DFT results

ordered Sc₀.₇₅In₀.₂₅N (space group #139) by PET-MAD-S 1.6 (machine-learned potential) -> ΔE relative to the C2/m ordered structure (46% unlike pairs) 4.523 meV atom⁻¹